Simulation summary

Mn2Al8Ge (space group P21/c)
functional: DFT (PBE)
mean atomic volume: 16.0 Å³ per atom

cuprous bromide, isolated sheet
functional: hybrid DFT (HSE06)
calculated VBM–CBM gap: 3.26 eV

orthorhombic Ni2OSI2 (space group Pmm2, No. 25)
functional: rev-vdW-DF2
DOS near E_F (about ±0.2 eV): 0.554 states/eV per atom

hexagonal WHfS2Te2 (space group P-6m2, No. 187), -3% (0001) biaxial strain, out-of-plane dimension fixed
functional: revPBE
DOS near E_F (about ±0.2 eV): 0.568 states/eV per atom

orthorhombic Ta3Al5 intermetallic (space group Pmmm, No. 47), under +3% shear between [010] and [001]
functional: PET-MAD-S 1.6 (machine-learned potential)
E_strained − E_unstrained: 4.119 meV per atom
stress in shear: 2.636 GPa

rhombohedral Ti5C2N3 (space group R-3m, No. 166)
functional: GFN1-xTB (tight binding)
mean atomic volume: 9.5 Å³ per atom

orthorhombic tungsten vanadium oxide (WVO4) (space group Pmma, No. 51), under uniaxial strain of +0.5% in the [100] direction
functional: DFT (PBE)
cell parameter a: 5.837 angstrom
lattice parameter b: 3.946 angstrom
lattice constant c: 9.110 angstrom
mass per unit volume: 4.729 g/cm3
average nearest-neighbor distance: 1.872 angstrom
shortest W–neighbor distance in the first coordination shell: 1.883 angstrom

trigonal TiSnS3Se (space group P3m1, No. 156)
functional: rev-vdW-DF2
remark: doubtful: it includes the strain energy of another functional's geometry
formation energy from the elements: -0.90 eV/atom